Calculated properties

Q: What does r2SCAN meta-GGA give for C substituting for O, with H added, near the a-SiO2/a-InGaZnO4 interface (a-InGaZnO4 side of interface 2, d = 2.5 Å) (remark: one site in one model; a metastable level in HSE06; the glass itself may hold the carrier; includes a wider rearrangement of the stack; its depth differs with its charge; the same calculation in HSE06 missed its lab check)?
A: The 0/-1 CTL referenced to the VBM of amorphous InGaZnO4 is 0.78 eV.